Computed values

With r2SCAN+rVV10, we obtain for CuC4N10H10Br2 (P-1) a net spin moment of 0.04 μB per atom.
Calculations on CoIn2Se4 (I-42m) with r2SCAN+rVV10 yield a net spin moment of 0.00 μB per atom.
With r2SCAN, we obtain for Rb3CoAg2H9 (R-3m) a net spin moment of 0.06 μB per atom.
Calculations on Mn3SbTe3 (P63/m) with r2SCAN+rVV10 yield a net spin moment of 0.00 μB per atom.
With r2SCAN, we obtain for Sc2VInN (P4/mmm) a net spin moment of 0.00 μB per atom.
With r2SCAN+U, we obtain for NaLaCoWO6 (P21) a net spin moment of 0.00 μB per atom.
With r2SCAN, we obtain for Mg4Ni3Cu (P4/mmm) a net spin moment of 0.08 μB per atom.
With r2SCAN+rVV10, we obtain for Cs2Hg2UBr6 (C2/m) a net spin moment of 0.18 μB per atom.
Calculations on MoMn2GaN (P4/mmm) with r2SCAN yield a net spin moment of 0.00 μB per atom.
With r2SCAN, we obtain for Sr6ZnAl2 (Immm) a net spin moment of 0.07 μB per atom.
Calculations on LiNiIrO4 (Imma) with r2SCAN+U yield a net spin moment of 0.00 μB per atom.
Calculations on BaSr2In (P4mm) with r2SCAN yield a net spin moment of 0.00 μB per atom.